First-principles data

NiAs-type nickel bismuthide, (10-10) surface, 10.7 Å film by LDA (remark: doubtful: the k-mesh, or the interpolation on it, may be too coarse) -> electronic DOS in a window of about ±0.2 eV centered on the Fermi energy 0.705 states/eV per atom
HfVO4 (P21/c), (0 0 1) surface, 5.1 Å film by r2SCAN (remark: doubtful: it includes the strain energy of another functional's geometry) -> γ_surf 1.08 J m-2
Zn2SSe (P3m1), P_S (site 4 of 4), 8.33% P by PBEsol -> cell length a 3.879 Å, unit-cell parameter c 25.54 Å, ⟨d⟩ from the doped site to its 4 NNs 2.301 Å, per-atom volume change ΔV/V0 0.009 %
Cu (Fm-3m), Pt substituting for Cu, 1 in 27 by PET-OMAD-S (machine-learned potential) -> ΔE_sub -0.57 eV
Cr2VTe4 (C2/m) by PBE -> atomic volume 24.5 Å³ per atom
In3GaSe4 (Pm), two-dimensional structure, 2 layers by PBE0@PBE -> calculated E_gap 2.27 eV
copper germanide (P-6m2), As_Ge, 1 in 9 by PET-OMAD-S (machine-learned potential) -> ΔE_sub 0.31 eV
chalcopyrite-type zinc tin antimonide, (1 1 0) surface, 8.8 Å film by AM05 -> calculated E_gap 0.17 eV [measured: bulk ZnSnSb2 (chalcopyrite, I-42d): band gap = 0.4 eV (298 K)]
Ti2Mo2TeSe7, two-dimensional structure by revPBE (remark: doubtful) -> electron affinity (EA) 5.20 eV
wurtzite indium antimonide, (10-10) surface, 12.2 Å film by PBE -> ionization potential 4.54 eV [measured: InSb (F-43m): ionisation energy = 4.77 eV (photothreshold)]
B2NP (R3m), (11-20) surface, 8.7 Å film by r2SCAN (remark: doubtful: it includes the strain energy of another functional's geometry) -> γ_surf 0.45 J m-2
MgZn3O4 (P3m1), N_O (site 4 of 4), 1 in 16 by r2SCAN+D4 -> ΔE_sub 5.03 eV